{"formula": "La₆SnP₂Se₃", "sg": "No. 12", "xc": "r2SCAN+rVV10", "DOS at the Fermi level [per eV per atom]": 0.35}
{"formula": "MgGaAl₃", "sg": "No. 11", "xc": "r2SCAN meta-GGA", "450 nm reflectance [%]": 84, "550 nm reflectance [%]": 83, "633 nm reflectance [%]": 82, "650 nm reflectance [%]": 81}
{"formula": "Ca₃NpO₆", "sg": "No. 148", "xc": "r2SCAN meta-GGA", "electron effective mass in the ab plane [mₑ]": 48}
{"formula": "Ti₂Cr₄Si₃C₃", "sg": "No. 15", "xc": "r2SCAN meta-GGA", "Ti-3d N(EF) per eV per Ti atom": 0.64, "Cr-3d N(EF) per eV per Cr atom": 0.86, "Si-3p N(EF) per eV per Si atom": 0.14, "C-2p N(EF) per eV per C atom": 0.059}
{"formula": "LaB₂O₄Br", "sg": "No. 2", "xc": "HSE06 hybrid DFT", "theoretical band gap [eV]": 5.50}
{"formula": "Fr₃Ce(PO₄)₂", "sg": "No. 164", "xc": "r2SCAN+U shifted to the HSE06 gap", "threshold energy for direct absorption of 1 per micrometer [eV]": 5.49, "theoretical excess of the optical onset over the energy gap [eV]": 1.36, "threshold energy for direct absorption of 10 per micrometer [eV]": 7.27, "α at 589 nm (direct transitions only) [per μm]": 0.00, "ideal PCE at 0.5 μm absorber thickness (direct transitions only) [%]": 0.0}
{"formula": "NaNpW2O8", "sg": "I-4", "xc": "r2SCAN+U", "Np-projected spin moment magnitude from a calculation with spin-orbit coupling [Bohr magnetons]": 3.36, "total spin moment (SOC included) [μB per formula unit]": 3.87}
{"formula": "Ba₂AlIr₃O₁₂", "sg": "No. 166", "xc": "r2SCAN meta-GGA", "Al quadrupolar coupling constant CQ (absolute value) [MHz]": 0.295, "max. NQR freq. (Al) [MHz]": 0.087}
{"formula": "ScTiNi₂Sn₂", "sg": "No. 160", "xc": "r2SCAN meta-GGA", "450 nm reflectance [%]": 48, "550 nm reflectance [%]": 49, "633 nm reflectance [%]": 51, "650 nm reflectance [%]": 52}
{"formula": "Cu₅Si", "sg": "No. 38", "xc": "r2SCAN meta-GGA", "EFG Vzz (Si) [×10²¹ V/m²]": 1.82, "silicon electric field gradient (EFG) asymmetry parameter": 0.37}
{"formula": "CrNi2Rh", "sg": "P4/mmm", "xc": "r2SCAN meta-GGA", "net spin moment [μB/atom]": 0.33}
{"formula": "TmRhB₄", "sg": "No. 55", "xc": "r2SCAN meta-GGA", "heat of formation [eV per atom]": -0.70}
{"formula": "Ni3CuN", "sg": "Pm-3m", "xc": "r2SCAN meta-GGA", "400–700 nm absorption cross section per volume of a sphere in water in the small-particle limit [μm²/μm³]": 20, "700–1350 nm absorption cross section per volume of a sphere in water in the small-particle limit [μm²/μm³]": 8.1}
{"formula": "Ta₃Rh₅", "sg": "No. 65", "xc": "r2SCAN meta-GGA", "optical dielectric constant (real part, 633 nm)": 8.8, "imaginary part of the dielectric function at 633 nm": 28}
{"formula": "FePtO₄", "sg": "No. 65", "xc": "r2SCAN+U", "bulk modulus K [GPa]": 200}
{"formula": "C₂H₇N₁₁", "sg": "No. 2", "xc": "r2SCAN+rVV10", "number of electrons in occupied 2p states per C atom": 1.9, "occupied C 2p band center relative to the valence band maximum [eV]": -6.14, "number of electrons in occupied 1s states per H atom": 0.5, "occupied H 1s band center relative to the valence band maximum [eV]": -7.46, "number of electrons in occupied 2p states per N atom": 3.4, "occupied N 2p band center relative to the valence band maximum [eV]": -4.51}